DFT results

Sr<sub>2</sub>CaO<sub>3</sub> [Fddd]
functional: DFT-r2SCAN
percent change in lattice parameter a per 1% change in volume: 0.33
percent change in lattice parameter b per 1% change in volume: 0.33
relative change in cell parameter c (%) for a relative volume change of 1%: 0.33

W3MoS8 [P-6m2]
functional: r²SCAN+rVV10
percent change in lattice parameter a per 1% change in volume: 0.10
relative change in cell parameter c (%) for a relative volume change of 1%: 0.80

lanthanum tantalum oxynitride [Fmmm]
functional: DFT-r2SCAN
percent change in lattice parameter a per 1% change in volume: 0.38
percent change in lattice parameter b per 1% change in volume: 0.38
relative change in cell parameter c (%) for a relative volume change of 1%: 0.24

lanthanum monoiodide [P6<sub>3</sub>/mmc]
functional: r²SCAN+rVV10
percent change in lattice parameter a per 1% change in volume: 0.36
relative change in cell parameter c (%) for a relative volume change of 1%: 0.29

CuAl2-type Zr<sub>2</sub>Ni
functional: DFT-r2SCAN
percent change in lattice parameter a per 1% change in volume: 0.26
relative change in cell parameter c (%) for a relative volume change of 1%: 0.48

Ca<sub>2</sub>Sn<sub>3</sub>O<sub>8</sub> [C2/m]
functional: DFT-r2SCAN
percent change in lattice parameter a per 1% change in volume: 0.43
percent change in lattice parameter b per 1% change in volume: 0.26
relative change in cell parameter c (%) for a relative volume change of 1%: 0.26

YAuIn [P-62m]
functional: DFT-r2SCAN
percent change in lattice parameter a per 1% change in volume: 0.28
relative change in cell parameter c (%) for a relative volume change of 1%: 0.45

Lu<sub>2</sub>Pd<sub>2</sub>Pb [P4/mbm]
functional: DFT-r2SCAN
percent change in lattice parameter a per 1% change in volume: 0.32
relative change in cell parameter c (%) for a relative volume change of 1%: 0.37

silver(II) pyrosulfate [P-1]
functional: DFT-r2SCAN
percent change in lattice parameter a per 1% change in volume: 0.07
percent change in lattice parameter b per 1% change in volume: 0.54
relative change in cell parameter c (%) for a relative volume change of 1%: 0.30

BaNi<sub>2</sub>Si<sub>2</sub> [Cmcm]
functional: DFT-r2SCAN
percent change in lattice parameter a per 1% change in volume: 0.25
percent change in lattice parameter b per 1% change in volume: 0.19
relative change in cell parameter c (%) for a relative volume change of 1%: 0.56

ThPt<sub>2</sub>Ge<sub>2</sub> [P4/nmm]
functional: DFT-r2SCAN
remark: In frozen waves, with the same functional and other k-points, the mode nearest to the one at 12 cm⁻¹ lies at 7i, so that frequency is doubtful
percent change in lattice parameter a per 1% change in volume: 0.36
relative change in cell parameter c (%) for a relative volume change of 1%: 0.28

ZnMoN<sub>2</sub> [P6<sub>3</sub>mc]
functional: DFT-r2SCAN
percent change in lattice parameter a per 1% change in volume: 0.37
relative change in cell parameter c (%) for a relative volume change of 1%: 0.25

CuPt-ordered Ga<sub>2</sub>AsP [R3m]
functional: DFT-r2SCAN
percent change in lattice parameter a per 1% change in volume: 0.34
relative change in cell parameter c (%) for a relative volume change of 1%: 0.33

Ba<sub>4</sub>In<sub>6</sub>O<sub>13</sub> [Iba2]
functional: DFT-r2SCAN
percent change in lattice parameter a per 1% change in volume: 0.33
percent change in lattice parameter b per 1% change in volume: 0.33
relative change in cell parameter c (%) for a relative volume change of 1%: 0.33

Cd<sub>4</sub>SeS<sub>3</sub> [R3m]
functional: r²SCAN+rVV10
percent change in lattice parameter a per 1% change in volume: 0.34
relative change in cell parameter c (%) for a relative volume change of 1%: 0.33

2H delafossite copper(I) aluminate
functional: DFT-r2SCAN
percent change in lattice parameter a per 1% change in volume: 0.41
relative change in cell parameter c (%) for a relative volume change of 1%: 0.18

La<sub>4</sub>CuO<sub>7</sub> [C2/m]
functional: DFT-r2SCAN
percent change in lattice parameter a per 1% change in volume: 0.19
percent change in lattice parameter b per 1% change in volume: 0.24
relative change in cell parameter c (%) for a relative volume change of 1%: 0.49

Ba<sub>3</sub>PdAl<sub>10</sub>O<sub>20</sub> [C2/m]
functional: DFT-r2SCAN
percent change in lattice parameter a per 1% change in volume: 0.41
percent change in lattice parameter b per 1% change in volume: 0.31
relative change in cell parameter c (%) for a relative volume change of 1%: 0.30

LaTmO3 [Pnma]
functional: DFT-r2SCAN
percent change in lattice parameter a per 1% change in volume: 0.28
percent change in lattice parameter b per 1% change in volume: 0.43
relative change in cell parameter c (%) for a relative volume change of 1%: 0.29

BiNbO4 [P-1]
functional: DFT-r2SCAN
percent change in lattice parameter a per 1% change in volume: 0.19
percent change in lattice parameter b per 1% change in volume: 0.30
relative change in cell parameter c (%) for a relative volume change of 1%: 0.51

CaZnO<sub>2</sub> [Pnma]
functional: DFT-r2SCAN
percent change in lattice parameter a per 1% change in volume: 0.48
percent change in lattice parameter b per 1% change in volume: 0.22
relative change in cell parameter c (%) for a relative volume change of 1%: 0.31

ordered Ba0.5Ca0.5O [Pnma]
functional: DFT-r2SCAN
percent change in lattice parameter a per 1% change in volume: 0.29
percent change in lattice parameter b per 1% change in volume: 0.40
relative change in cell parameter c (%) for a relative volume change of 1%: 0.31

La<sub>2</sub>MgNi<sub>2</sub> [P4/mbm]
functional: DFT-r2SCAN
percent change in lattice parameter a per 1% change in volume: 0.36
relative change in cell parameter c (%) for a relative volume change of 1%: 0.27

Sc<sub>4</sub>As<sub>3</sub>S [Cmmm]
functional: DFT-r2SCAN
percent change in lattice parameter a per 1% change in volume: 0.34
percent change in lattice parameter b per 1% change in volume: 0.33
relative change in cell parameter c (%) for a relative volume change of 1%: 0.33